## protolytic ligand substitution of TaF5(g) with (CH3)2NNH2(g) that produces Ta(CH3N(CH3)NH)F4(g) and releases HF(g)
transition-state theory with Eckart tunneling on PBE0-D3(BJ)//ωB97X-D3(BJ) results
remark: the same calculation in ωB97M-V missed its lab check on rates; the pair may be trapped as a complex
log₁₀[k∞(100 °C)/(cm³ molec⁻¹ s⁻¹)]: -15.4
log₁₀[k∞(200 °C)/(cm³ molec⁻¹ s⁻¹)]: -15.4
log₁₀[k∞(300 °C)/(cm³ molec⁻¹ s⁻¹)]: -15.3
log₁₀[k∞(400 °C)/(cm³ molec⁻¹ s⁻¹)]: -15.3

## the gas-phase silylation Co(tmeda)Cl2 + SiH4 → Co(tmeda)(SiH3)Cl + HCl, tmeda: tetramethylethylenediamine
transition-state theory with Eckart tunneling on PBE0-D3(BJ)//ωB97X-D3(BJ) results
remark: not checked against measurements
log₁₀[k∞(100 °C)/(cm³ molec⁻¹ s⁻¹)]: -32.8
log₁₀[k∞(200 °C)/(cm³ molec⁻¹ s⁻¹)]: -28.6
log₁₀[k∞(300 °C)/(cm³ molec⁻¹ s⁻¹)]: -25.8
log₁₀[k∞(400 °C)/(cm³ molec⁻¹ s⁻¹)]: -23.9

## homogeneous gas-phase silylation step RuCl2(CO)3 + SiH4 → Ru(SiH3)Cl(CO)3 + HCl
transition-state theory with Eckart tunneling on PW6B95-D3(BJ)//ωB97X-D3(BJ) results
remark: not checked against measurements
log₁₀[k∞(100 °C)/(cm³ molec⁻¹ s⁻¹)]: -14.6
log₁₀[k∞(200 °C)/(cm³ molec⁻¹ s⁻¹)]: -14.3
log₁₀[k∞(300 °C)/(cm³ molec⁻¹ s⁻¹)]: -14.1
log₁₀[k∞(400 °C)/(cm³ molec⁻¹ s⁻¹)]: -13.9

## gas-phase reaction MoCl5 + Si(NH2)4 → Mo(NH2)Cl4 + SiCl(NH2)3, second reactant: a molecular model of an amino group; surface modeled: silicon nitride
transition-state theory with Eckart tunneling on PBE0-D3(BJ)//ωB97X-D3(BJ) results
remark: not checked against measurements; a lower saddle may exist; overstated, as the saddle lies below the reactants
log₁₀[k∞(100 °C)/(cm³ molec⁻¹ s⁻¹)]: -15.8
log₁₀[k∞(200 °C)/(cm³ molec⁻¹ s⁻¹)]: -15.9
log₁₀[k∞(300 °C)/(cm³ molec⁻¹ s⁻¹)]: -15.9
log₁₀[k∞(400 °C)/(cm³ molec⁻¹ s⁻¹)]: -15.9